Simulation summary

We ran HSE06 on r2SCAN geometries on an O atom (bonded to 1 In and 3 Zn; 2.98 Å from the defect) at an O vacancy (charge 0; the missing O was bonded to 1 In, 1 Ga and 1 Zn; nearest metals In at 1.7 Å, Zn at 2.0 Å, Ga at 2.1 Å, Zn at 2.8 Å and Ga at 3.1 Å) in amorphous InGaZnO4 (cooled at 3 K/ps) (remark: such values missed their lab check; a learned potential made the glass; it may ionize in a larger cell) and found that its quadrupole coupling C_Q of ¹⁷O is -3.74 MHz.